harmonic transition-state theory on r²SCAN+rVV10//rev-vdW-DF2 gives the dissociation of adsorbed SiH<sub>3</sub>I into adsorbed SiH<sub>3</sub> and I on the Ni/Si-terminated NiSi(111) surface (remark: the same calculation in rev-vdW-DF2 missed its lab check on barriers; the saddle is mainly another motion than the bond's breaking) a log10 of the rate constant of the forward reaction in s⁻¹ at 200 °C of 9.5, a log10 of the rate constant of the forward reaction in s⁻¹ at 300 °C of 9.9, a log10 of the rate constant of the forward reaction in s⁻¹ at 400 °C of 10.1, a log10(k<sub>rev</sub>/s⁻¹) at 300 °C, per site at unit coverages of -3.3 and a log10 of the reactive sticking coefficient at 300 °C of -0.9.

r²SCAN+rVV10 gives the reaction BCl3 → BCl2* + Cl* (opening one of the surface's Si-Si bonds) on Si(100)-(2×1):Cl with one Cl per dimer atom (supercell area of 1.18 nm²) (remark: not checked against measurements) a reaction energy from the separated reactants to the adsorbed products of 1.70 eV.

r²SCAN ΔSCF gives an In atom (neighbours O at 2.16, 2.19, 2.19 and 2.29 Å; H at 1.72 Å; nearest metal Ga at 2.93 Å; 1.72 Å from the defect) at an O vacancy holding one H (charge -1; as H on metal; the missing O was bonded to 3 In; nearest metals In at 1.6 Å, In at 1.9 Å, In at 2.1 Å, Zn at 3.0 Å and Zn at 3.3 Å) in amorphous InGaZnO4 of low density (4.75 g/cm³) (remark: not checked against measurements; a learned potential made the glass; it may ionize in a larger cell; metals trap two of the electrons, and in HSE06 such forms are almost never as stable as charge +1; without the cell's charged background, about 0.2 eV higher per unit of positive charge) an E<sub>B</sub>(In 3d) − ⟨E<sub>B</sub>(In 3d, defect-free film)⟩ of -0.39 eV.

ωB97X-D3(BJ) gives the gas-phase abstraction ReF6 + SiH3 → ReF5 + SiH3F a length of the reacting Re–F bond in the first reactant of 1.82 Å, a MBO(Re–F) for the reacting bond in the first reactant of 1.07 and a Hirshfeld partial charge on the Re atom of the first reactant of 0.92 e.

ωB97M-V//r²SCAN+rVV10 predicts that HNMe2 adsorbed on amorphous SiO2 with 2.1 OSiMe3 and 2.1 OH per nm² (coverage 0.69 per nm², intact) (remark: not checked against measurements; distant slab atoms move, so it may depend on the cell's size; one small patch, and a learned potential made the glass; the surface is metastable, as it has a lower form) has a binding energy to the surface (negative if bound) of -0.88 eV.

r²SCAN predicts that N_2O≡Si dangling bond near the Si(001)/Si<sub>2</sub>N<sub>2</sub>O interface (3.4 Å into the amorphous Si2N2O from interface 2, total charge 0, reaction: Si• + H2O → Si-OH + H) (remark: one path at one site in one model; the bonds that change differ from those named; the released atom ends up bonded, not free; not checked against measurements) has a backward barrier of 1.81 eV.

r²SCAN+rVV10//rev-vdW-DF2 predicts that C/W(110) adlayer system with atomic C (A = 1.14 nm²) (remark: the surface itself rearranges) has a ΔE<sub>f</sub> per adsorbate at 7.0 nm^-2 vs. CH<sub>4</sub>(g) and H<sub>2</sub>(g), mean of 0.88 eV, a ΔE<sub>f</sub> per adsorbate at 10.5 nm^-2 vs. CH<sub>4</sub>(g) and H<sub>2</sub>(g), mean of 1.10 eV, a ΔE<sub>f</sub> per adsorbate at 12.3 nm^-2 vs. CH<sub>4</sub>(g) and H<sub>2</sub>(g), mean of 1.24 eV and a ΔE<sub>f</sub> per adsorbate at 13.2 nm^-2 vs. CH<sub>4</sub>(g) and H<sub>2</sub>(g), mean of 1.28 eV.

r²SCAN with semicore states gives a Ga atom (bonded to 4 O at 1.83 to 1.96 Å) in amorphous mixed oxide of indium, gallium and zinc in the atomic proportions 1:4:1 (defect-free quenched configuration #2) (remark: such values missed their lab check; a learned potential made the glass) a ⁷¹Ga quadrupolar coupling constant C_Q of 24.9 MHz.

rev-vdW-DF2 predicts that CFC(O)O adsorbed on the Ir(111) surface (remark: this method missed its lab check) has a ΔE<sub>form</sub> (ref. H<sub>2</sub>O(g), CH<sub>4</sub>(g), HF(g), H<sub>2</sub>(g)) of 3.68 eV.

PBEsol + defect scattering theory gives a Cl<sub>i</sub> center in platinum dialuminide (PtAl<sub>2</sub>) in #225 (remark: not checked against measurements; a host atom left its site as it relaxed) a residual resistivity increase per at.% of defects, dilute limit of 13.2 μΩ cm per at.%.

r²SCAN+rVV10 gives an F atom (bonded to 3 Ru of the surface) of reacted SF4 (split into F3S (on Ru) and F (on Ru)) on bare Ru(0001) (coverage 0.99 per nm²) (remark: other products may be lower) a smallest r(F–Ru) to a substrate atom of 2.22 Å, a largest F(adsorbate)–Ru(surface) bond distance of 2.25 Å and a z − z(top heavy atom of the adsorbate-free surface) of 1.6 Å.

CCSD(T)//PBE0-D3(BJ) predicts that the gas-phase reaction MgCp2(NCMe) → MgCp2 + MeCN (NCMe: acetonitrile) (remark: not checked against measurements) has a DH_298 (bond dissociation enthalpy) of 16.9 kJ mol⁻¹.